crystal; space group; system; theory; quadrupole coupling eQVzz/h of ¹¹B [MHz]; field-gradient asymmetry η; net spin on the atom (in its Voronoi cell) [electrons]; net s spin on the atom (in its PAW sphere) [electrons]; net p spin on the atom (in its PAW sphere) [electrons]
BN; F-43m; Si on B's site next to a vacancy of N, charge -1, spin 1/2, about C1 symmetry, nucleus: B with 3 N at 1.54 to 1.62 Å and 1 Si at 2.00 Å, 2.72 Å from the atom with the most spin; HSE; -2.24; 0.37; 0.059; 0.007; 0.026